| Crystal | Space group | Method | Rigidity modulus [GPa] | Young's modulus of elasticity [GPa] | experiment |
|---|---|---|---|---|---|
| TaVCo | Amm2 | r2SCAN | 84 | 222 | - |
| Pd4ZnSi | Pnma | r2SCAN | 48 | 130 | - |
| SrMg2Cl6 | P-31m | r2SCAN+rVV10 | 16 | 43 | - |
| NbNiGe | Pnma | r2SCAN | 79 | 210 | - |
| LiCaSnN | I4mm | r2SCAN+rVV10 | 45 | 110 | - |
| Sr3Cu2Fe2O5Se2 | I4/mmm | r2SCAN | 49 | 125 | - |
| CoSb16Si15Te48 | R3 | r2SCAN+rVV10 | 14 | 35 | - |
| Sr3Cu2In3 | Cmcm | r2SCAN | 17 | 43 | - |
| kotulskite (PdTe) | P63/mmc | r2SCAN | 20 | 56 | - |
| Sc3CdO | Pm-3m | r2SCAN+rVV10 | 80 | 193 | - |
| 4H hexagonal Ag | - | r2SCAN+rVV10 | 32 | 89 | Ag (Fm-3m): shear modulus 27 GPa, Young's modulus 78 GPa (approximate) |
| beta′-AgZn | Pm-3m | r2SCAN | 27 | 74 | - |
| NiSeO4 | Cmcm | r2SCAN+U | 49 | 124 | - |
| ordered In0.125Al0.875Si2O6 | P1 | r2SCAN+rVV10 | 37 | 93 | - |
| LiNd2Si2 | P4/mbm | r2SCAN | 39 | 97 | - |
| AuGa15Se40 | P1 | r2SCAN+rVV10 | 13 | 32 | - |
| Y3CBi | Cmmm | r2SCAN | 46 | 113 | - |
| Cu6GaO8 | Fm-3m | r2SCAN | 27 | 77 | - |
| Pd5Ga2 | Pnma | r2SCAN | 58 | 155 | - |
| ordered Mg0.25Hg0.75Te | I-42m | r2SCAN+rVV10 | 13 | 36 | - |
| LiPt7 | Fm-3m | LDA | 97 | 259 | - |
| TiW7 | Im-3m | PBEsol | 137 | 356 | - |
| SrZr(BO3)2 | R-3 | r2SCAN | 48 | 127 | - |
| Cu3SbS4 | Pmn21 | r2SCAN | 31 | 83 | - |